{"compound": "Al adatom on Al/Cu-terminated D513 Cu2Al3(11-20)", "system": "ideal cut", "method": "r²SCAN", "remark": "not checked against measurements; this ideal face wouldn't be stable in equilibrium", "Vineyard attempt frequency (across [001]) [THz]": 22, "magnitude of the saddle's imaginary frequency (across [001]) [THz]": 1.5}
{"compound": "NO adsorbed on Ni-terminated δ-Ni2Si(100) (axes b < a < c)", "system": "1.05 nm² cell", "method": "RPBE//rev-vdW-DF2", "remark": "not checked against measurements", "mean adsorption energy per adsorbate (negative if bound) (1.0 per nm²) [eV]": -1.77, "mean adsorption energy per adsorbate (negative if bound) (3.8 per nm²) [eV]": -1.78, "mean adsorption energy per adsorbate (negative if bound) (4.8 per nm²) [eV]": -1.66, "mean adsorption energy per adsorbate (negative if bound) (5.7 per nm²) [eV]": -1.52, "mean adsorption energy per adsorbate (negative if bound) (7.6 per nm²) [eV]": -1.37, "mean adsorption energy per adsorbate (negative if bound) (9.6 per nm²) [eV]": -1.16}
{"compound": "the reaction Mo(NH2)I3* → MoI3* + NH2* on Mo/N-terminated β-Mo2N(001)", "method": "harmonic transition-state theory on RPBE//rev-vdW-DF2", "remark": "the program warned about an electronic state; close to its periodic image, so may depend on the cell's size; further bonds break past the saddle", "log10 of the forward rate constant in s⁻¹ (200 °C)": 3.1, "log10 of the forward rate constant in s⁻¹ (300 °C)": 4.9, "log10 of the forward rate constant in s⁻¹ (400 °C)": 6.1}
{"compound": "a (110) superlattice of perovskite SrTiO3 and LaAlO3", "system": "3 and 1 cation planes in turn, stress-free, space group Pmma, pseudocubic axes a ≤ b", "method": "PBEsol on r2SCAN+rVV10 geometries", "remark": "this method missed its lab check", "optical permittivity along a": 5.79, "optical permittivity along b": 5.79, "optical permittivity along c": 5.82}
{"compound": "O vacancy in the vicinity of the a-InGa3Zn2O8/a-Al2O3 interface", "system": "2.6 Å into the amorphous InGa3Zn2O8 from interface 1, total charge 0, reaction: the O vacancy + H2 → 2 H on its cations", "method": "RPBE", "remark": "one path at one site in one model; not checked against measurements", "energy of the initial state relative to the neutral site alone and H2 in the gas [eV]": 0.85, "energy of the transition state relative to the neutral site alone and H2 in the gas [eV]": 1.98, "energy of the final state relative to the neutral site alone and H2 in the gas [eV]": 1.04}
{"compound": "wurtzite Ga0.75Sc0.25N containing 8.33 at.% gadolinium relative to total cations", "system": "stress-free, one quasi-random Ga32Sc12Gd4N48 cell", "method": "r²SCAN", "remark": "not checked against measurements", "lattice constant a [Å]": 3.335, "lattice constant c [Å]": 5.231}
{"compound": "2×1-reconstructed Si(100) with both atoms of each dimer terminated by one Cl apiece", "system": "inhibitor layer of butanethiol (bound by BuSH + Cl* → C4H9S* + HCl), 1.18 nm² cell", "method": "ωB97M-V//r2SCAN+rVV10", "remark": "r2SCAN+rVV10 missed its lab check on layers' densities and losses; the full layer is unfavourable at 200 °C and 100 Pa; this layer may not form", "saturation coverage (until sites run out or further molecules gain over 0.5 eV less than the first) [molecules per nm²]": 6.8}
{"compound": "gaseous NiCp(OH)", "system": "name: (cyclopentadienyl)(hydroxo)nickel", "method": "ωB97M-V//ωB97X-D3(BJ)", "change in the anion's energy on relaxing from the neutral's geometry [eV]": -0.32}
{"compound": "gas-phase DEA channel RuCl2(NH2) + e⁻ → RuCl2 + NH2⁻", "method": "CCSD(T)//ωB97X-D3(BJ)", "remark": "not checked against measurements", "thermochemical threshold energy at 0 K [eV]": 1.48}
{"compound": "tetragonal (P4mm) PbTiO3(001) sandwiched between SrO-terminated SrRuO3(001) electrodes under short-circuit conditions", "system": "17 cation planes thick, ending in TiO2, cubic perovskite SrRuO3 strained to fit the film, abrupt single-domain model, with Sn in place of all the outermost cations at its top interface, polarized toward the top interface", "method": "PBEsol on r2SCAN+rVV10 geometries", "remark": "the same calculation in HSE06 missed its lab check; sensitive to spin; a band edge is near the Fermi level in r2SCAN+rVV10, so carriers may spill into the film", "electron barrier (interface that the polarization points away from) [eV]": 0.98, "electron barrier (interface that the polarization points toward) [eV]": -0.18, "hole barrier (interface that the polarization points away from) [eV]": 0.58, "hole barrier (interface that the polarization points toward) [eV]": 1.74}
{"compound": "gaseous SnCl(OH)⁻", "system": "doublet, anion of: chloro(hydroxo)tin", "method": "ωB97X-D3(BJ)", "Sn-Cl distance [Å]": 2.522, "Sn-O distance [Å]": 2.052, "Cl-Sn-O angle [degrees]": 91}
{"compound": "hexagonal Ti", "space_group": "P63/mmc", "system": "neutral vacancy", "experimental value": "Ti (β (bcc), Im-3m): vacancy formation energy 1.55 eV", "method": "RPBE on rescaled r2SCAN geometries", "remark": "not checked against measurements", "formation energy [eV]": 2.05}
{"compound": "Pca2₁ ZrO2", "system": "(111) film at +2% biaxial strain, uniform polarization reversal through the tetragonal structure", "method": "r2SCAN+rVV10", "remark": "this method missed its lab check; real films switch at far lower fields", "intrinsic coercive field from the path's steepest slope (forward) [MV/cm]": 8.3, "intrinsic coercive field from the path's steepest slope (backward) [MV/cm]": 8.3}
{"compound": "gaseous CoI3⁺", "system": "quartet, rearranged, cation of: cobalt triiodide", "method": "ωB97X-D3(BJ)", "harmonic wavenumber (mode 1 of 6 in ascending order) [cm-1]": 22, "harmonic wavenumber (mode 2 of 6 in ascending order) [cm-1]": 28, "harmonic wavenumber (mode 3 of 6 in ascending order) [cm-1]": 110, "harmonic wavenumber (mode 4 of 6 in ascending order) [cm-1]": 112, "harmonic wavenumber (mode 5 of 6 in ascending order) [cm-1]": 242, "harmonic wavenumber (mode 6 of 6 in ascending order) [cm-1]": 348}
{"compound": "β-Ga2O3 (C2/m) with 4.17% Zr occupancy of the Ga sublattice (N_Zr = 1.6×10²¹ cm⁻³)", "system": "periodic array of neutral dopants, site beside 6 O, at the undoped r2SCAN lattice, site symmetry m", "method": "r²SCAN", "remark": "not checked against measurements", "mean nearest-neighbor distance of Zr [Å]": 2.091, "shortest nearest-neighbor distance of Zr [Å]": 2.010, "longest nearest-neighbor distance of Zr [Å]": 2.187, "displacement of Zr from the lattice site [Å]": 0.14, "mean nearest-neighbor distance of the replaced atom in the undoped host [Å]": 1.998, "mean linear lattice strain if the cell were freed [%]": 0.777}
{"compound": "reaction Ni(dmap)2* + H* → Ni(dmap)* + Hdmap* on Al/Ni-terminated NiAl(110)", "system": "Hdmap: 1-dimethylamino-2-propanol, dmap: 1-dimethylamino-2-propoxide", "method": "r2SCAN+rVV10//rev-vdW-DF2", "remark": "the same calculation in rev-vdW-DF2 missed its lab check; a lower path, on which other bonds change too, may exist; only an estimate, as no saddle converged", "activation barrier from the separately adsorbed reactants [eV]": 1.07}
{"compound": "Mo(110)-(2×1) with 0.5 ML of O in threefold hollow sites", "system": "Al atom (bonded to 2 C and Cl, and to O of the surface) of intact adsorbed AlMe2Cl, coverage 0.89 per nm²", "method": "RPBE ΔSCF on r2SCAN+rVV10 geometries", "remark": "not checked against measurements; at best metastable, as a reacted form is lower", "core-level Al 2p3/2 binding-energy shift (relative to Al bonded to 2 C and Cl in gaseous AlMe2Cl, after adding the adsorbate-free surface's work function) [eV]": -1.98}
{"compound": "reaction H2* → 2 H* on Si-terminated tetragonal MoSi2(112) precovered with 3.2 CH per nm²", "system": "1.24 nm² cell", "method": "harmonic transition-state theory on optB88-vdW//rev-vdW-DF2", "remark": "the same calculation in rev-vdW-DF2 missed its lab check on clean surfaces' barriers; the surface itself rearranges", "log10 of the forward rate constant in s⁻¹ (200 °C)": 4.5, "log10 of the forward rate constant in s⁻¹ (300 °C)": 5.4, "log10 of the forward rate constant in s⁻¹ (400 °C)": 6.1, "log10 of the backward rate constant in s⁻¹ (300 °C, per site at unit coverages)": -3.2, "log10 of the reaction probability per collision from the gas (300 °C, if the layer doesn't block it)": -6.2}
{"compound": "one additional F atom incorporated in an amorphous Ta4N5 matrix", "system": "in one cell, at the highest saddle of the easiest endless path, with nearby atoms Ta 2.18, Ta 2.21, N 2.29, N 2.42, N 2.43 Å away", "method": "r²SCAN", "remark": "a learned potential made the glass; no mode is imaginary here, as the unstable one also moves the host", "vibrational frequency of F in the fixed host (lowest of three modes) [cm⁻¹]": 288, "vibrational frequency of F in the fixed host (middle of three modes) [cm⁻¹]": 335, "vibrational frequency of F in the fixed host (highest of three modes) [cm⁻¹]": 373}
{"compound": "(110) slab in vacuum with 10 cation layers cleaved from bulk rock-salt MgO (space group Fm-3m)", "system": "2×2 cell, with 3 H2O taken up on each face per 50 Å² cell", "method": "one-shot HSE06 on r2SCAN+rVV10 orbitals and geometries", "remark": "not checked against measurements; sensitive to the arrangement of H", "change in ionisation energy from the bare film (from the bulk band edge, mean of both faces) [eV]": -0.06}
{"compound": "amorphous In-Ga-Zn oxide (In:Ga:Zn = 4:2:3)", "system": "O atom (bonded to 3 In and 1 Ga; 3.17 Å from the defect) at an O vacancy holding one H (charge -1; as H on metal; the missing O was bonded to 2 In and 1 Ga; nearest metals In at 1.9 Å, In at 2.1 Å, Ga at 2.9 Å, In at 3.1 Å and Ga at 3.2 Å)", "method": "HSE06 on r2SCAN geometries", "remark": "such values missed their lab check; a learned potential made the glass; it may ionize in a larger cell; metals trap two of the electrons, and in HSE06 such forms are almost never as stable as charge +1; includes a lasting rearrangement of the glass; the sign means little, as η is near 1", "quadrupole coupling C_Q of ¹⁷O [MHz]": -4.04}
{"compound": "the aqueous conversion of [Ti(OH)3(H2O)3] (octahedral, doublet) to [Ti(OH)3(H2O)2] (trigonal bipyramidal, doublet)", "system": "balanced by liquid water", "method": "PBE0-D3(BJ)/SMD//B3LYP-D4 with no outer waters", "remark": "not checked against measurements", "standard Gibbs energy change at 25 °C [kJ/mol]": -5.0}
{"compound": "wurtzite AlN with Sb on 8.33% of the cation sites", "system": "stress-free, one quasi-random Al44Sb4N48 cell", "method": "HSE", "remark": "the same calculation in r2SCAN+rVV10 missed its lab check", "optical permittivity perpendicular to c": 4.85, "optical permittivity along c": 4.95}
{"compound": "a-SiO2 with a surface OH coverage of 4.1 per nm²", "system": "reaction [C5H9O2]* + Ru(tmm)(CO)3 → [C5H9O2]Ru(tmm)(CO)2* + CO (Ru(tmm)(CO)3 = tricarbonyl(trimethylenemethane)ruthenium) at a full inhibitor layer of pivalic acid (bound by tBuCOOH + OH* → C5H9O2* + H2O; 2.8 per nm²), less one molecule per cell,, 1.45 nm² cell", "method": "r2SCAN+rVV10", "remark": "an unconfirmed saddle; one patch of a glass that a learned potential made; the slab has a lower form", "Bader charge of the reacting O atom at the transition state [e]": -1.24, "Bader charge of the reacting Ru atom at the transition state [e]": 0.87, "Bader charge of the reacting C atom at the transition state [e]": 1.16}